Simulation summary

diffusion of beryllium in bulk rhodium by PBEsol (remark: the same calculation in r2SCAN missed its lab check) => energy of substitutional Be above the most favourable Be configuration there 0.00 eV, relative stability of the Be_Rh–V_Rh pair (energy above the most stable Be state there) 2.04 eV, ΔE of the Be interstitial or interstitialcy vs. the most stable Be configuration there 1.51 eV